Calculated properties

AlCr2VO6 in R3
functional: r²SCAN+U and HSE06
elastic constant (C11): 397 GPa
elastic constant (C12): 154 GPa
elastic constant (C13): 160 GPa
elastic constant (C33): 385 GPa
elastic constant (C44): 130 GPa
elastic constant (C14): -4.2 GPa